Computed values

[DFT-LDA] polar orthorhombic (Pca21) Hf0.5Zr0.5O2 with Ti on 12.5% of the cation sites, (111) film at -2% biaxial strain, one quasi-random Hf14Zr14Ti4O64 cell, uniform polarization reversal through the tetragonal structure (remark: the same calculation in r2SCAN+rVV10 missed its lab check; the tetragonal structure is distorted; real films switch at far lower fields): intrinsic coercive field from the path's steepest slope (forward) = 12.8 MV/cm, intrinsic coercive field from the path's steepest slope (backward) = 12.3 MV/cm
[binary-encounter-Bethe (BEB) theory on Hartree-Fock orbitals with an ωB97M-V threshold] gaseous Nb(NtBu)Cl, name: (tert-butylimido)chloroniobium (remark: not checked against measurements): total electron-impact ionization cross section at 8 eV = 0.135 Å², total electron-impact ionization cross section at 10 eV = 0.683 Å²
[r2SCAN on HSE06 geometries] monoclinic Ga2O3, silicon-iron pair (Si_Ga–Fe_Ga), charge +1, spin 5/2, on the Ga site with 4 O at a mean 1.84 Å and the Ga site with 6 O at a mean 2.00 Å, about Cs symmetry, nucleus: Si with 4 O at 1.65 Å, part of the defect, 3.29 Å from the atom with the most spin: net spin on the atom (in its Voronoi cell) = 0.004 electrons
[r2SCAN+rVV10 + transition-state theory with a kT/h prefactor] Si dangling bond back-bonded to three Si atoms near the HfSiO4/Si(001) interface, 0.5 Å into the Si from interface 2, the lower (001) face of Si against HfSiO4, total charge 0, reaction: Si-H + H2O → Si-OH + H2 (remark: one path at one site in one model; not checked against measurements): log10 of the zero-point-corrected forward rate per second (at 125 °C) = -1.5, log10 of the zero-point-corrected forward rate per second (at 400 °C) = 4.6, log10 of the zero-point-corrected reverse rate per second (at 125 °C) = -8.6, log10 of the zero-point-corrected reverse rate per second (at 400 °C) = 0.4
[DD-r2SCAN] HfZrO4 [Pc], nitrogen substituting for oxygen, at an O site coordinated by 2 Hf and 1 Zr (mean distance 2.11 Å), magnetic moment 0 μB in charge state +1 and 1 μB in charge state 0 (remark: a lower electronic state was found; one charge is never the lowest (negative U); such values missed their lab check): relaxation energy (charge +1, from the geometry of charge 0) = 2.16 eV
[DFT-LDA] an antiparallel bilayer of CdCl2 on HfSe2 in AbC BaC stacking, sites lettered from the bottom, anions in capitals, strained to a common lattice (remark: not checked against measurements): calculated band gap = 0.4 eV
[B3LYP-D4/C-PCM with 12 explicit outer waters] [VF5(OH)]²⁻ anion in water, octahedral, one unpaired electron: mean bond length from V to F = 1.888 Å, mean bond length from V to hydroxide = 1.825 Å, number of hydrogen bonds donated to the outer waters = 1, number of hydrogen bonds accepted from the outer waters = 7
[ωB97X-D3(BJ)] gaseous Rh(OOH)(PF3)2: dipole moment = 2.00 D